First-principles data

A Ga atom (bonded to 4 O; 3.05 Å from the defect) at interstitial H (charge +1; as a hydroxyl; nearest metals In at 2.6 Å, In at 2.6 Å, Zn at 2.8 Å, Ga at 3.0 Å and Ga at 3.0 Å) in amorphous InGaZnO4 of low density (5.53 g/cm³) was studied in r2SCAN (remark: not checked against measurements; a learned potential made the glass; without the cell's charged background, about 0.2 eV higher per unit of positive charge; with the core hole its sign may differ), where its initial-state contribution to the Ga 1s binding energy shift from the average over Ga atoms in the defect-free film equals -0.40 eV and its initial-state Ga 1s core-level shift (CLS) from the same atom's binding energy in the pristine structure equals 0.08 eV.
Within r2SCAN, a Ga atom (bonded to 4 O; 3.24 Å from the defect) at an O vacancy holding one H (charge -1; as H on metal; the missing O was bonded to 2 Ga and 1 Zn; nearest metals Zn at 1.2 Å, Ga at 1.8 Å, Ga at 2.2 Å, Zn at 3.1 Å and Zn at 3.6 Å) in amorphous In-Ga-Zn oxide (In:Ga:Zn = 1:3:2) (remark: not checked against measurements; a learned potential made the glass; metals trap two of the electrons, and in HSE06 such forms are almost never as stable as charge +1; includes a lasting rearrangement of the glass; without the cell's charged background, about 0.2 eV higher per unit of positive charge; with the core hole its sign may differ) is found to have an initial-state contribution to the Ga 1s binding energy shift from the average over Ga atoms in the defect-free film of -0.10 eV and an initial-state Ga 1s core-level shift (CLS) from the same atom's binding energy in the pristine structure of 0.05 eV.
Within r2SCAN, a Ga atom (bonded to 5 O; 2.49 Å from the defect) at interstitial H (charge +1; as a hydroxyl; nearest metals Ga at 2.4 Å, Ga at 2.5 Å, Ga at 2.6 Å, Ga at 2.7 Å and Ga at 3.2 Å) in non-crystalline Ga₂O₃ (remark: not checked against measurements; a learned potential made the glass; without the cell's charged background, about 0.2 eV higher per unit of positive charge; with the core hole its sign may differ) is found to have an initial-state contribution to the Ga 1s binding energy shift from the average over Ga atoms in the defect-free film of 0.12 eV and an initial-state Ga 1s core-level shift (CLS) from the same atom's binding energy in the pristine structure of 0.18 eV.
Within r2SCAN, a Ga atom (bonded to 5 O; 2.72 Å from the defect) at an O vacancy holding two H (charge +2; as one H on metal and a hydroxyl; the missing O was bonded to 1 In, 2 Ga and 1 Zn; nearest metals Zn at 1.8 Å, In at 2.0 Å, Ga at 2.4 Å, Ga at 2.8 Å and Ga at 3.2 Å) in a-InGaZnO (In:Ga:Zn = 1:2:1) (remark: not checked against measurements; a learned potential made the glass; includes a lasting rearrangement of the glass; without the cell's charged background, about 0.2 eV higher per unit of positive charge; with the core hole its sign may differ) is found to have an initial-state contribution to the Ga 1s binding energy shift from the average over Ga atoms in the defect-free film of 0.40 eV and an initial-state Ga 1s core-level shift (CLS) from the same atom's binding energy in the pristine structure of 0.09 eV.